DFT results

* BaPt2P3 (space group P21/c): r2SCAN bulk elastic modulus 96 GPa
* monoclinic Cu2Pt5 (space group C2/c): r2SCAN magnetic moment 0.00 Bohr magnetons per atom
* Sm2Cu2Tl (space group P4/mbm): r2SCAN mean atomic volume 22.2 Å³/atom
* GeSb2Se4 (space group R-3m): r2SCAN+rVV10 bulk elastic modulus 40 GPa
* CaGeO3 wollastonite: HSE06 theoretical direct band gap 5.51 eV, theoretical band gap with SOC 5.37 eV
* rhombohedral HfThN2 (space group R-3m): r2SCAN mass per unit volume 12.96 g cm⁻³, signed distance to the hull of all other phases (positive above) 26 meV/atom, cohesive energy E_c 7.29 eV/atom, density of states at the Fermi level 0.26 per eV per atom
* tetragonal Al4Pt5Pd4 (space group I4/m): r2SCAN mass per unit volume 13.22 g cm⁻³, signed distance to the hull of all other phases (positive above) 31 meV/atom, cohesive energy E_c 5.36 eV/atom, density of states at the Fermi level 0.35 per eV per atom
* monoclinic NiZr2Ge2 (space group C2/m): r2SCAN mean atomic volume 16.9 Å³/atom
* tetragonal RhLiGe (space group P4/nmm): r2SCAN E_form -0.61 eV/atom
* tetragonal AlHg2CuTe4 (space group I-42m): r2SCAN mass per unit volume 6.68 g cm⁻³, signed distance to the hull of all other phases (positive above) 9 meV/atom, cohesive energy E_c 2.49 eV/atom
* Y4CoTe (space group P21/m): r2SCAN+rVV10 γ (most stable face and termination) 0.85 J m⁻²
* orthorhombic ZrCa2O4 (space group Pbam): r2SCAN+U, scaled to measurement E_em(Mn²⁺) from r²SCAN+U 1.63 eV
* orthorhombic VCdCuO4 (space group Cmcm): r2SCANh theoretical direct band gap 2.13 eV, mass per unit volume 5.55 g cm⁻³, signed distance to the hull of all other phases (positive above) 24 meV/atom
* orthorhombic Cr3C2(011) surface (space group Cmcm): r2SCAN WF 4.37 eV
* FeSb3C8N8H20F24 (space group P1): r2SCAN+rVV10 E_form -1.22 eV/atom
* orthorhombic Ni4Ti3Si4(001) surface (space group Immm), ISPIN = 1: r2SCAN surface energy γ 2.24 J m⁻²
* orthorhombic WTaCsO6(103) surface (space group Imma): r2SCAN (remark: perhaps lowered by a distortion) surface energy γ 1.04 J m⁻²
* beta-YF3, start: r²SCAN: G0W0 from r2SCAN min. E_g^dir (G0W0, r2SCAN start) 12.26 eV, energy of the minimum direct gap above E_g in r²SCAN-based G₀W₀ 0.00 eV
* rhombohedral ordered W0.125Mo0.875 (space group R-3m): r2SCAN mean atomic volume 15.7 Å³/atom
* CdIn2Se2S2 (space group F-43m): r2SCAN mass per unit volume 5.35 g cm⁻³, signed distance to the hull of all other phases (positive above) 24 meV/atom, cohesive energy E_c 3.16 eV/atom
* orthorhombic Sr2F5(121) surface (space group Ibam): r2SCAN WF 8.34 eV
* Y2ThIr (space group Pnma), (021) surface: r2SCAN WF 3.28 eV
* monoclinic Cu6La6O17 (space group C2/m): r2SCAN+rVV10 bulk elastic modulus 132 GPa
* monoclinic SnSe5 (space group C2/m): r2SCAN r2SCAN electronic dielectric constant 14.94